* MgNi2Ta2O8 [C2/c]: PBE+U calculated E_CBM − E_VBM over the mesh k-points only (may exceed the true Eg, taken as 0 if below 0.1 eV) 3.55 eV
* NiZnCr₃O₈ [Cmc2₁]: PBE+U calculated E_CBM − E_VBM over the mesh k-points only (may exceed the true Eg, taken as 0 if below 0.1 eV) 0.63 eV
* NbCoP [Pnma]: DFT-PBE calculated E_CBM − E_VBM over the mesh k-points only (may exceed the true Eg, taken as 0 if below 0.1 eV) 0.00 eV
* CoV₃O₇ [R-3]: DFT (r2SCAN) calculated E_CBM − E_VBM over the mesh k-points only (may exceed the true Eg, taken as 0 if below 0.1 eV) 0.71 eV
* Eu3Ru2Ge3 [Cmcm]: PBE+U calculated E_CBM − E_VBM over the mesh k-points only (may exceed the true Eg, taken as 0 if below 0.1 eV) 0.00 eV
* Pd₃NiCu₂B [Fd-3m]: DFT-PBE calculated E_CBM − E_VBM over the mesh k-points only (may exceed the true Eg, taken as 0 if below 0.1 eV) 0.00 eV
* Pb₂Fe₃O₅ [P2/m]: PBE+U calculated E_CBM − E_VBM over the mesh k-points only (may exceed the true Eg, taken as 0 if below 0.1 eV) 1.81 eV
* Pr₃Co₉Pb₃Si₂ [P-62m]: DFT-PBE (remark: 4f levels left out) calculated E_CBM − E_VBM over the mesh k-points only (may exceed the true Eg, taken as 0 if below 0.1 eV) 0.00 eV